| compound | case | theory | Wiberg bond order from Pb to the ligand's alcohol O | Pb–ligand Wiberg bond order (carboxyl O donor) | Wiberg bond order from Pb to the ligand's alcohol OH | Pb–O(H2O) WBI |
|---|---|---|---|---|---|---|
| aqueous [Pb(C4H3O6)(H2O)]⁻ ion | distorted seesaw, singlet, ligand bound by 1 alcohol O, 1 alcohol OH and 1 carboxyl O, protonated at coordinated alcohol O; ligand, in any protonation state: L-tartrate | ωB97M-V/SMD//B3LYP-D4 with no outer waters | 0.52 | 0.28 | 0.21 | 0.18 |